Computed values

Calculations on Hf(NMe2)4 adsorbed on amorphous Si3N4 with 4.3 F and 4.3 NH per nm² (coverage 0.86 per nm², intact) with r²SCAN+rVV10 (remark: one small patch, and a learned potential made the glass; the surface is metastable, as it has a lower form) yield a shortest Hf-N bond length between adsorbate and surface of 2.37 Å, a shortest N-Si bond length between adsorbate and surface of 1.96 Å, a maximum change in Hf–N bond length upon adsorption of 0.277 Å and a maximum change in C–N bond length upon adsorption of 0.032 Å.
Calculations on Hf(HN(CH3)2)CpN adsorbed on Hf/N-terminated HfN(100) with rev-vdW-DF2 yield a minimum adsorbate–surface Hf–N distance of 2.28 Å, a shortest hafnium-hafnium bond from adsorbate to surface of 3.03 Å, a minimum adsorbate–surface C–Hf distance of 2.79 Å, a minimum adsorbate–surface N–Hf distance of 1.99 Å, a r_max(Hf–N), adsorbate-internal bonds of 2.37 Å and a r_max(C–N), adsorbate-internal bonds of 1.48 Å.